DFT results

Compound	Symmetry	Functional	Remark	Result
K2PbCdO4	P2/m	HSE06	-	computed direct gap E_g^dir 2.28 eV; computed fundamental gap including spin–orbit effects 2.16 eV; computed spin-orbit-corrected direct band-gap energy 2.29 eV
RbCdRhCl6	P312	HSE06	-	computed direct gap E_g^dir 3.68 eV; computed fundamental gap including spin–orbit effects 3.62 eV
KNaRhCl6	P312	HSE06	-	computed direct gap E_g^dir 1.50 eV
RbNa2I3	Immm	HSE06	-	computed direct gap E_g^dir 4.43 eV; computed fundamental gap including spin–orbit effects 4.24 eV; computed spin-orbit-corrected direct band-gap energy 4.24 eV
RbGe3NbO9	P-6c2	HSE06	-	computed direct gap E_g^dir 5.21 eV; computed fundamental gap including spin–orbit effects 5.13 eV
NaNd2OsO6	P2_1/c	HSE06	4f levels left out	computed direct gap E_g^dir 2.76 eV
RbHgUCl6	P-31c	HSE06	-	computed direct gap E_g^dir 1.46 eV
CH6ClNO	Pbcm	r²SCAN+rVV10	-	computed direct gap E_g^dir 5.95 eV
RaSrSmCu3O6	P4mm	HSE06	4f levels left out	computed direct gap E_g^dir 2.51 eV
CoMnTe2	P-4m2	HSE06	-	computed direct gap E_g^dir 0.85 eV
Ca6AsN2I3	C2/m	HSE06	-	computed direct gap E_g^dir 2.84 eV; computed fundamental gap including spin–orbit effects 2.80 eV; computed spin-orbit-corrected direct band-gap energy 2.80 eV
Tl2ZnCoF6	Fm-3m	HSE06	-	computed direct gap E_g^dir 4.76 eV; computed fundamental gap including spin–orbit effects 4.66 eV
Ba2Bi2Se5	P-3m1	HSE06	-	computed direct gap E_g^dir 1.06 eV; computed fundamental gap including spin–orbit effects 0.46 eV; computed spin-orbit-corrected direct band-gap energy 0.46 eV
Ca2NiMnO6	P312	HSE06	-	computed direct gap E_g^dir 3.24 eV
CsKMnF4	I4mm	HSE06	-	computed direct gap E_g^dir 5.01 eV
Cs2CdF5	P4/mmm	HSE06	-	computed direct gap E_g^dir 0.76 eV